Task: estimate the optB88-vdW//r2SCAN+rVV10 result for the reaction RuO4 → RuO3* + O* at a full inhibitor layer of trichloro(propyl)silane (bound by Si(nPr)Cl3 → SiC3H7Cl* + 2 Cl*; 1.3 per nm²) on clean Ru(0001) (in-plane cell area 1.57 nm²) (remark: not checked against measurements; other bonds change too).
Answer: reaction energy from the separated reactants to the adsorbed products -5.19 eV

Q: What does rev-vdW-DF2 give for MoO2Br2* → MoOBr2* + O* on Mo(110) precovered with 8.0 O/nm² (slab cell with a surface area of 1.12 nm²) (remark: this method puts whole depositions too far uphill; the layer rearranges into a higher form than its reference, and a lower one may exist; it may split as it lands)?
A: The surface reaction energy ΔE, each adsorbate in its own cell is 0.08 eV.